| compound | space group | theory | remark | lowest optical-branch frequency at the BZ center (negative for an imaginary mode) [1/cm] |
|---|---|---|---|---|
| ordered Hg$_{0.25}$Zn$_{0.75}$S$_{0.5}$Se$_{0.5}$ | Pmm2 | PBEsol | - | 28.48 |
| Cu$_8$In$_2$Sb | C2/m | SevenNet-0 (machine-learned potential) | doubtful | -29.52 |